{"compound": "layered hexagonal AlN", "space_group": "P63/mmc", "system": "(10-10) surface, 14.3 Å film", "method": "MACE-MPA-0 (machine-learned potential)", "surface formation energy [J/m^2]": 1.71}
{"compound": "monoclinic MoSeS (molybdenum sulfide selenide)", "space_group": "C2/m, no. 12", "method": "LDA", "remark": "doubtful", "effective mass of electrons [m_0]": 0.58}
{"compound": "trigonal scandium aluminum indium nitride Sc₃AlIn₂N₆", "space_group": "P31m, no. 157", "system": "Nᵢ⁰ center, 36-atom host supercell, chemical potentials taken from the elemental phases", "method": "PBEsol", "E_f [eV]": 3.06}
{"compound": "orthorhombic TiTaSiGe", "space_group": "Pmmn, no. 59", "system": "(100) facet, slab thickness = 7.2 Å", "method": "r2SCAN", "mean density of states in a window of roughly ±0.2 eV centred on EF [states/eV per atom]": 0.460}
{"compound": "orthorhombic Al₃As₂Sb", "space_group": "Imm2, no. 44", "method": "PET-OMat-S+D3(BJ) (machine-learned potential)", "average volume per atom [Å³/atom]": 24.7}
{"compound": "tetragonal Al₅P₄As", "space_group": "I4̄, no. 82", "system": "(100) facet, slab thickness = 4.4 Å", "method": "HSE06", "electron affinity χ [eV]": 4.48}
{"compound": "tetragonal Ru₂IrCo intermetallic", "space_group": "I4/mmm, no. 139", "method": "SevenNet-l3i5 (machine-learned potential)", "bulk modulus [GPa]": 290}
{"compound": "tetragonal CSi₃", "space_group": "P4̄m2, no. 115", "system": "V(Si)⁰ center (next to 2 C), 32-atom supercell, Si-rich conditions", "method": "PET-OMAD-S (machine-learned potential)", "E_f [eV]": 0.95}
{"compound": "orthorhombic BaSiN₂", "space_group": "Cmce, no. 64", "system": "(001) facet, slab thickness = 7.7 Å", "method": "HSE06@PBE", "ionisation energy [eV]": 3.80}
{"compound": "monoclinic W₂Mo₃ intermetallic", "space_group": "C2/m, no. 12", "system": "(100) facet, slab thickness = 6.4 Å", "method": "PBE", "remark": "doubtful: it includes the strain energy of another functional's geometry", "surface formation energy [J/m^2]": 3.18}
{"compound": "tetragonal BaTe₂ (barium ditelluride)", "space_group": "I4/mcm, no. 140", "system": "Cs(Ba) center, 25% Cs doping", "method": "r2SCAN", "lattice parameter along the a axis [Å]": 7.149, "c [Å]": 9.666, "avg. dopant–NN distance (8 neighbors) [Å]": 3.822, "atomic volume change ΔΩ/Ω0 [%]": 4.182}
{"compound": "trigonal Ga₅AlP₄As₂", "space_group": "P3m1, no. 156", "system": "Zn(Ga) center (site 3 of 5), on 1 of 15 sublattice sites", "method": "PBE", "remark": "doubtful", "substitution energy E_sub [eV]": 0.71}
{"compound": "CoNiGeSi", "space_group": "P21", "system": "(100) surface, 9.0 Å film", "method": "LDA", "mean density of states in a window of roughly ±0.2 eV centred on EF [states/eV per atom]": 0.614}
{"compound": "monoclinic gallium aluminum arsenide GaAlAs₂", "space_group": "Cm, no. 8", "system": "(010) facet, slab thickness = 6.0 Å", "method": "MACE-MPA-0 (machine-learned potential)", "surface formation energy [J/m^2]": 0.55}
{"compound": "tetragonal YNi₂B₂C (yttrium nickel borocarbide)", "space_group": "I4/mmm, no. 139", "system": "B(Ni)⁰ center, 30-atom supercell", "method": "PBE", "average outward movement of the atoms coordinating the defect site [Å]": -0.157, "maximum host-atom displacement Δr_max [Å]": 0.173}
{"compound": "trigonal gallium aluminum arsenide Ga₂AlAs₃", "space_group": "P3m1, no. 156", "system": "(112̄0) facet, slab thickness = 10.1 Å", "method": "PBEsol", "average nearest-neighbor distance [Å]": 2.448, "distance between the top and bottom atomic planes of the slab [Å]": 8.526, "shortest interatomic distance d_min [Å]": 2.424}
{"compound": "Zn5S4Te", "space_group": "I-4m2", "method": "PBEsol", "lattice parameter along the a axis [Å]": 3.905, "c [Å]": 27.32}
{"compound": "SrCa2F6", "space_group": "Immm", "system": "(110) surface, 9.8 Å film", "method": "PBE+D3(BJ)", "electron affinity χ [eV]": 1.30}
{"compound": "MgZnSnSiO6", "space_group": "R3", "method": "MACE-MPA-0 (machine-learned potential)", "Debye temperature from elastic constants [K]": 461.1}
{"compound": "orthorhombic hafnium titanium silicide HfTiSi₄", "space_group": "F222, no. 22", "system": "(110) facet, slab thickness = 6.4 Å", "method": "PBE", "calculated band-gap energy [eV]": 0.00}
{"compound": "triclinic Zn₆STe₅", "space_group": "P1, no. 1", "method": "r2SCAN", "lattice parameter along the a axis [Å]": 5.981, "lattice constant b [Å]": 7.333, "c [Å]": 8.483, "ρ_calc [g cm⁻³]": 5.473, "average nearest-neighbor distance [Å]": 2.519, "average distance d_avg from S to the 4 nearest atoms [Å]": 2.384}
{"compound": "MoSi2C3", "space_group": "P3m1", "system": "neutral Si-on-C antisite (next to 3 Mo and 1 Si), 24-atom cell, from the pure elements", "method": "optB86b-vdW", "remark": "doubtful: it includes the strain energy of another functional's geometry", "E_f [eV]": 1.54}
{"compound": "orthorhombic Rb₂S₃ (rubidium trisulfide)", "space_group": "Cmc2₁, no. 36", "method": "PBE", "calculated minimum vertical band gap [eV]": 1.375}
{"compound": "tetragonal barium aluminum telluride BaAl₂Te₄", "space_group": "I422, no. 97", "system": "(100) facet, slab thickness = 12.7 Å", "method": "rev-vdW-DF2", "ionisation energy [eV]": 5.45}
{"compound": "rhombohedral NbSiC₂", "space_group": "R3m, no. 160", "method": "PET-MAD-S 1.6 (machine-learned potential)", "average volume per atom [Å³/atom]": 12.2}
{"compound": "FeSe (iron(II) selenide)", "system": "free-standing 2D crystal", "method": "PBE", "lattice parameter along the a axis [Å]": 3.677, "average nearest-neighbor distance [Å]": 2.304, "distance between the outermost atomic planes [Å]": 2.777, "average distance d_avg from Se to the 4 nearest atoms [Å]": 2.304}
{"compound": "Bi3SbS6", "space_group": "Cm", "method": "rev-vdW-DF2", "effective mass of electrons [m_0]": 0.22}
{"compound": "orthorhombic Ta₂MoCN₂", "space_group": "Amm2, no. 38", "method": "WC", "mean density of states in a window of roughly ±0.4 eV centred on EF [states/eV per atom]": 0.192}
{"compound": "α-quartz GeO2", "space_group": "P3121", "system": "(0001) surface, 5.6 Å film", "method": "WC", "surface formation energy [J/m^2]": 1.69}
{"compound": "orthorhombic Ta₂CN", "space_group": "Imm2, no. 44", "system": "(100) facet, slab thickness = 7.4 Å", "method": "PBEsol", "mean density of states in a window of roughly ±0.2 eV centred on EF [states/eV per atom]": 0.572}
{"compound": "orthorhombic ZrHfGeSiO₈", "space_group": "Pmmm, no. 47", "method": "PBE", "bulk modulus [GPa]": 203}
{"compound": "orthorhombic FeNi₂ intermetallic", "space_group": "Pmmm, no. 47", "method": "MACE-MPA-0 (machine-learned potential)", "shear modulus (VRH average) [GPa]": 89.31, "Young's modulus (Voigt–Reuss–Hill average) [GPa]": 231.6, "VRH Poisson's ratio": 0.297, "polycrystalline longitudinal elastic wave velocity vl [km s⁻¹]": 6.024, "polycrystalline shear wave velocity [km s⁻¹]": 3.239, "Debye temperature from elastic constants [K]": 480.3}